Compound & Symmetry & Case & Theory & Remark & Result \\
\hline
V3RuIr2 & P4/mmm & - & r2SCAN + SOC & - & orbital moments (spins along c, Ir) -0.002 μB; orbital moments (spins along a, Ir) 0.015 μB \\
PbBAsO$_5$ & P3$_1$ & at T = 300 K & DFT (r2SCAN) & - & lattice thermal conductivity 1.3 W/(m K); lattice thermal diffusivity 0.60 mm²/s; heat capacity weighted anharmonic linewidth percent of frequency 4.0 \\
Zr2WO4(PO4)2 & Pbcn & interstitial Zr, in the growth that favours it most & r2SCAN with HSE06 band edges & further charges may be stable & formation energy with Fermi level at valence band top (charge +2) -0.85 eV \\
RbVO$_3$ & Pbcm & at T = 300 K & DFT (r2SCAN) & - & median free path (heat carriers) 2.8 nm; median lifetime (heat carriers) 1.2 ps \\
BaIrSb & P2$_1$3 & - & r2SCAN+rVV10 & - & field gradient Vzz (Ir) 24.5 ×10²¹ V/m²; field gradient's asymmetry (Ir) 0.00 \\
ScMnGe & P-62m & - & r2SCAN + SOC & - & orbital moments (spins along [120], Mn) 0.016 μB; orbital moments (spins along c, Mn) 0.011 μB \\
CuPt-ordered Ga2AsP & R3m & interstitial As & r2SCAN with HSE06 band edges & - & transition level above valence band (+1/0) 0.48 eV; transition level below conduction band (+1/0) 1.37 eV \\
Sc$_2$AuGa & P4/mmm & - & DFT (r2SCAN) & - & field gradient Vzz (Au) 1.66 ×10²¹ V/m²; field gradient's asymmetry (Au) 0.00 \\
La₂FeRuAs₂O₂ & P-4m2 & - & DFT (r2SCAN) & - & field gradient Vzz (Ru) 2.29 ×10²¹ V/m²; quadrupole coupling size (Ru) 25.4 MHz; highest NQR line (Ru) 7.63 MHz \\
Hg$_2$V$_3$Br$_8$ & C2/m & - & r2SCAN+U+rVV10 & - & field gradient Vzz (Hg) 3.92 ×10²¹ V/m²; field gradient's asymmetry (Hg) 0.31; quadrupole coupling size (Hg) 36.6 MHz; highest NQR line (Hg) 18.6 MHz \\
L12 Ni$_3$Sn & - & neutral missing Sn atom, Sn-rich conditions & DFT (r2SCAN) & ends as Ni on Sn's site, 4.5 Å from a vacancy of Ni & defect formation energy 2.34 eV \\
ordered GeTe$_{0.8}$Se$_{0.2}$ & I4/mmm & electrons as charge carriers & r2SCAN + SOC & The undoped crystal's own electrons and holes change the coefficient by 10 μV/K or more up to 10¹⁹ per cm³ at 300 K, up to 10²⁰ at 600 K and up to 10²⁰ at 900 K, and the second set's often at heavier doping and lower temperature too. Those values, of which some even have their sign reversed, hang on the gap, and on giving electrons and holes the same relaxation time. r2SCAN usually makes a gap too narrow. HSE06 gives these bands a gap of 0.25 eV & Seebeck coefficient at 600 K (doping 1e+19 per cm³) 30 μV/K \\
Ac$_3$AuO$_6$ & P2/m & - & DFT (r2SCAN) & - & field gradient Vzz (Au) 17.8 ×10²¹ V/m²; field gradient's asymmetry (Au) 0.15; quadrupole coupling size (Au) 235 MHz; highest NQR line (Au) 118 MHz \\
BaPtIO$_6$ & P312 & - & r2SCAN shifted to the HSE06 gap & - & calculated onset above band gap 0.05 eV; onset of direct absorption at 10 per μm 1.38 eV; direct absorption at 589 nm 5.6 per μm; efficiency of an ideal solar cell 0.5 μm thick by direct absorption 18.9 % \\
cubic Ba$_2$YTaO$_6$ & - & substitutional N impurity at the O site & r2SCAN with HSE06 band edges & further charges may be stable; The perfect crystal gains by a distortion that a defect or a carrier set off in another calculation, so it is probably unstable at 0 K, and these numbers are for the undistorted form & transition level above valence band (+3/+2) 0.79 eV \\
C15 ScNi$_2$(110)/orthorhombic Sr$_2$Nb$_2$O$_7$(010) & - & - & r2SCAN+rVV10 with HSE06 band edges & this method failed a lab check: a barrier's change between two metals on one substrate & electron barrier 0.07 eV \\
PtSn2 on InP(001) & - & - & r2SCAN with HSE06 band edges & this method failed its lab check & electron barrier 0.55 eV; hole barrier 0.79 eV \\
Y$_2$Co & C2/m & - & DFT (r2SCAN) & - & magnon bandwidth 391 meV; fastest magnon speed 66 km/s; slowest magnon speed 49 km/s \\
Ba3MgGa & Cmcm & - & r2SCAN+rVV10 & - & elastic constant (C13) 2.6 GPa; elastic constant (C33) 38.3 GPa \\
melt-quenched amorphous Al$_{0.87}$La$_{0.13}$O$_{1.5}$ & - & - & r2SCAN+U with HSE06's shift & a learned potential made the glass & calculated Tauc gap 5.803 eV; refractive index at 633 nm 1.733 \\
NaPb$_2$AcSe$_4$ & I4/mmm & - & r2SCAN+rVV10 & - & rms displacement along one axis at 298 K (Na) 0.148 Å; rms displacement along one axis at 298 K (Pb) 0.125 Å; rms displacement along one axis at 298 K (Ac) 0.097 Å; rms displacement along one axis at 298 K (Se) 0.112 Å \\
Pb$_2$EuAtF$_5$ & P4/nmm & - & DFT (r2SCAN) & - & spin polarisation at Fermi level 99 % \\
BaRuB & P4/nmm & - & r2SCAN+rVV10 & - & plasma frequency 2.55 eV; rms Fermi velocity 3.42 ×10⁵ m/s; resistivity times mean free path 26.8 ×10⁻¹⁶ Ω m²; lowest plasma frequency 0.18 eV; highest plasma frequency 3.12 eV; resistivity times mean free path along best axis 17.9 ×10⁻¹⁶ Ω m² \\
ScZrFeCu & F$\bar{4}$3m & - & DFT (r2SCAN) & - & Curie temperature 204 K; mean field temperature 239 K; Curie Weiss temperature 239 K; magnon bandwidth 145 meV \\
Cr$_2$MnCo & Pmmm & - & r2SCAN + SOC & - & orbital moments (spins along a, Mn) 0.011 μB; orbital moments (spins along a, Co) 0.034 μB; orbital moments (spins along c, Mn) 0.014 μB; orbital moments (spins along c, Co) 0.040 μB \\
CoSi2 on Cd2SeTe(110) & - & - & r2SCAN with HSE06 band edges & this method failed a lab check: a barrier's change between two contacts on one III–V crystal; this method failed a lab check: a barrier's change between two nitrides or other such compounds on Si or Ge & electron barrier 0.00 eV; hole barrier 1.10 eV \\
BaAg$_2$O$_2$ & I4$_1$/amd & antisite Ba on the Ag sublattice & r2SCAN with HSE06 band edges & - & transition level below conduction band (+1/-1) 0.31 eV \\
LaCeCu$_2$O$_2$Te$_2$ & Pm & - & DFT (r2SCAN) & - & volume 20.2 Å³ per atom \\
NaAuIn$_2$ & Cmcm & 197Au Mössbauer parameters & DFT (r2SCAN) & - & quadrupole splitting (Au) 1.65 mm/s; field gradient Vzz (Au) 15.6 ×10²¹ V/m²; field gradient's asymmetry (Au) 0.01 \\
ordered CdTe$_{0.5}$Se$_{0.5}$ & R3m & - & r2SCAN+rVV10 & - & rms displacement along one axis at 298 K (Cd) 0.161 Å; rms displacement along one axis at 298 K (Te) 0.147 Å; rms displacement along one axis at 298 K (Se) 0.136 Å \\
IrP2 & P21/c & P vacancy, site 4e at 0.34 0.62 0.13 & hybrid DFT (HSE06) & - & transition level above valence band (+1/0) 0.54 eV; transition level below conduction band (+1/0) 0.62 eV \\
Y$_5$Ir$_2$O$_{12}$(100) & C2/m & 2 Y termination above 2 O, from the bulk band edges & hybrid DFT (HSE06) & - & surface ionization energy 3.40 eV \\